Calculated properties

Compound	Symmetry	Case	Theory	Remark	Result
alpha-ZrBaP2O8	No. 12	F_O (site 3 of 3), on 1 of 24 sublattice sites	HSE06	-	a 8.719 angstrom; unit-cell parameter b 5.303 angstrom; length of lattice vector c 8.040 angstrom; average distance from the dopant atom to the nearest neighboring atom 1.619 angstrom; relative change in volume per atom 1.975 %
ZnPo	F-43m	neutral Po vacancy, 32-atom cell, Zn-rich	LDA	doubtful	formation energy E_f 2.44 eV
ZnMgC2N4	No. 10	-	HSE06	-	cell volume per atom 10.8 Å³/atom
LaGd5PtMg2	Amm2	-	PBEsol	-	density 7.655 g/cm^3; average nearest-neighbor distance 3.111 angstrom; a 3.647 angstrom; unit-cell parameter b 15.62 angstrom; length of lattice vector c 8.901 angstrom; average distance d_avg from La to the 2 nearest atoms 2.975 angstrom